Within r2SCAN, NbZr5N5H2 in #160 is found to have a V/N of 11.1 Å^3/atom.